First-principles data

Sr₅Bi₂O₂ (space group C2/m) (temperature: 300) was studied in r2SCAN, where its phonon thermal conductivity along the c axis at room temperature from r2SCAN Boltzmann transport calculations equals 1.21 W/(m·K).
Within r²SCAN with the coupling to phonons, LaPd₂Ga₃ (space group P6/mmm) is found to have a Sommerfeld coefficient γ (r2SCAN, SOC-corrected where applicable) of 8.10 mJ/(mol K²).
Within r2SCAN, the (10-13) surface of TmScIn (space group P63/mmc) is found to have a surface energy of 1.27 J/m2.
Hf₃ZnSi₃ (space group C2/m) was studied in r2SCAN, where its G-modulus equals 92 GPa and its Young's modulus E equals 229 GPa.
Within r²SCAN+U, perovskite calcium manganese oxide (space group Pnma) is found to have a phonon mean free path at 50% cumulative lattice thermal conductivity at room temperature (BTE, r2SCAN+U) of 40.5 nm, a four-phonon contribution to the total scattering rate of heat-carrying phonons at room temperature (BTE, r2SCAN+U) of 7.0 % and a Δκ_lat/κ_lat on full isotopic enrichment of every element (r2SCAN+U, 300 K) of 0.61 %.
Within HSE06, on the structure from r²SCAN+rVV10, SbSiTe₃ (space group R3̄) is found to have an optical dielectric constant ε∞ calculated with HSE06 of 14.87.
Ag₆CdGa (space group P4/mmm) was studied in r2SCAN, where its total magnetic moment per atom equals 0.00 μB per atom.
Within Boltzmann equation in PET-MAD, on a structure that the potential relaxed and DFT didn't, LiGe₃SbTe₅ (space group Cm) (temperature: 300) is found to have a mean LTC at room temperature (phonon Boltzmann equation, machine-learned force field) of 0.87 W/(m·K), a lattice thermal conductivity along the most conductive direction at room temperature from the Boltzmann transport equation with a machine-learned potential of 1.23 W/(m·K), a lowest principal lattice thermal conductivity (LTC) at room temperature from a phonon BTE calculation with a machine learning potential (MLP) of 0.574 W/(m·K), a max/min LTC anisotropy at room temperature (MLIP-BTE) of 2.14, an orientation-averaged phonon thermal conductivity at room temperature excluding phonon-isotope scattering (BTE with MLIP force constants) of 0.88 W/(m·K) and an average fractional linewidth Γ/ω at room temperature from the phonon BTE with an ML potential of 4.68 %.
Pr2MoB2O9 (space group P-1) was studied in r²SCAN+rVV10 (remark: 4f moments left out), where its total magnetic moment per atom equals 0.00 μB per atom.
V₂AlB₆ (space group P6/mmm) was studied in r2SCAN, where its total magnetic moment per atom equals 0.00 μB per atom.
Within PBEsol, Cu₂Ni₃Se₈ (space group C2/m) is found to have a total magnetic moment per atom of 0.00 μB per atom.
YRe₂SiC (space group Cmcm) was studied in r2SCAN, where its total magnetic moment per atom equals 0.00 μB per atom.